[DFT (r2SCAN)] MoV3C4 in No. 194: V/N = 9.4 Å³/atom
[HSE06 with spin-orbit coupling where it matters, over all directions] AlGaGeSiAs2 in No. 156: effective mass of electrons = 0.39 mₑ